First-principles data

When C diffusion along the coincidence interface of Mo(110) with two sheets of graphene (coincidence lattice of 16:22 surface meshes, azimuthal rotation 6.2°, graphene strained by -0.1% and -2.6%) is calculated with rev-vdW-DF2 (remark: the same calculation in r2SCAN missed its lab check; an idealized interface; some host atoms leave their sites in the lowest form), the interstitial C migration energy along [-111] is 1.84 eV and the interstitial C migration energy along [1-12] is 1.84 eV.
When interfacial diffusion of C at the Rh(111)/TaN(0001) coincidence interface with N-terminated WC-type TaN (16:13 supercell match, relative rotation 13.9°, with the strain (1.5% and 1.5%) applied to TaN) is calculated with RPBE (remark: the same calculation in r2SCAN missed its lab check; an idealized interface), the interstitial C migration energy along [-101] is 1.20 eV and the interstitial C migration energy along [1-21] is 1.20 eV.
We ran PBEsol on diffusive transport of carbon along the Σ5[001](210) symmetric tilt GB in tungsten (bcc) (remark: the same calculation in r2SCAN missed its lab check; may depend on the cell's width) and found that its interstitial C migration energy along [001] is 1.13 eV.